First-principles data

HSE06 predicts that the In_i defect in periclase (MgO) (in the lowest form on its migration path) (remark: a rival form or path lies close; not checked against measurements) has a relaxation volume (charge +1, Fermi level at the valence band top) of 38.0 Å³ and a relaxation volume (charge +1, Fermi level at the conduction band bottom) of 48.4 Å³.